Calculated properties

Q: What does PBEsol, for the best-conducting or the mean polarisation give for Ca3Al8B12 (calcium aluminum boride) (space group P4/mmm) (wavelength: 555, thickness: 10)?
A: The energy of the lowest plasmon for the best-conducting or the mean polarisation is 16.55 eV.

Q: What does DFT-r2SCAN give for BaThO3 (barium thorium oxide) (space group Imma)?
A: The electronic permittivity is 4.01.

Q: What does HSE06, of the electrons alone, at long wavelengths give for MgBe2As2 (magnesium beryllium arsenide) (space group P-3m1)?
A: The birefringence is 0.039 and the refractive index is 3.080.

Q: What does DFT-r2SCAN give for Tl2SiF6 (space group F-43m)?
A: The net magnetic moment is 0.00 μB per atom.